Calculated properties

formula; space group; functional; result
Y₂Pd₄ZnAl₃; P-4m2; r2SCAN; "nearest neighbours (Pd–Al) 2.45 Å; nearest neighbours (Pd–Zn) 2.54 Å; nearest neighbours (Y–Pd) 3.20 Å"
RbLiAmO3; Cmcm; r2SCAN; "nearest neighbours (Li–O) 1.91 Å; nearest neighbours (Am–O) 2.23 Å; nearest neighbours (Rb–O) 3.01 Å"